{"formula": "Ru/NiSi2(111), Si-terminated, CaF2-type substrate, one adsorbed Ru atom per cell", "case": "cut leaving the top layer 0.78 Å over a (Ni) layer, lateral cell area 151 Å²", "xc": "DFT (r2SCAN)", "mean Ni-Ru bond length between added atoms and substrate [Å]": 2.68, "mean Si-Ru bond length between added atoms and substrate [Å]": 2.30}